DFT results

ωB97X-D3(BJ) run on gaseous W(CO)5(NH3)⁻, doublet, in loosely held pieces, anion of: amminepentacarbonyltungsten finished: shortest W–C distance = 1.948 Å, W–N interatomic distance = 3.500 Å